| crystal | symmetry | case | functional | remark | result |
|---|---|---|---|---|---|
| MgZr2Sn | I4/mmm, No. 139 | (100) face, 4.3 Å film | DFT-r2SCAN | - | DOS within ~0.2 eV of E_F 1.569 states/eV per atom |
| Mn2ZrGe2 | I4/mmm | (100) surface, 5.6 Å film | DFT (LDA) | doubtful | DOS within ~0.2 eV of E_F 1.065 states/eV per atom |
| Rh2Sn3 | P63/mmc, No. 194 | - | r2SCAN+D3(BJ)-ATM | - | DOS within ~0.2 eV of E_F 0.351 states/eV per atom |
| Ca3Ag2 | P4/mbm, No. 127 | (100) face, 16.0 Å film | DFT-r2SCAN | doubtful | DOS within ~0.2 eV of E_F 0.665 states/eV per atom |
| NiAuSnBi | P3m1 | - | optPBE-vdW | - | DOS within ~0.2 eV of E_F 0.477 states/eV per atom; Fermi-surface average of v_F 7.436 10⁵ m/s |
| Sr2PdZn | R3m, No. 160 | - | vdW-DF3-opt2 | - | DOS within ~0.2 eV of E_F 0.620 states/eV per atom |
| Y2SbTe | R-3m, No. 166 | (11-20) face, 8.6 Å film | DFT-PBEsol | - | DOS within ~0.2 eV of E_F 0.593 states/eV per atom |
| Hf4PdCu | P4/mmm, No. 123 | (110) face, 11.2 Å film | DFT-HSE06 | - | DOS within ~0.2 eV of E_F 0.531 states/eV per atom |